First-principles data

| compound | symmetry | theory | high-frequency dielectric constant ε_∞ (r2SCAN) |
|---|---|---|---|
| double perovskite Ba₂YNbO₆ | - | DFT (r2SCAN) | 4.43 |
| Zn₃(AsO₄)(BO₃) | Pna2₁, orthorhombic | DFT (r2SCAN) | 3.40 |
| Ag₂GaBSe₄ | I-4, tetragonal | DFT (r2SCAN) | 7.95 |
| Ba₄PdO₆ | R-3c, rhombohedral | DFT (r2SCAN) | 4.84 |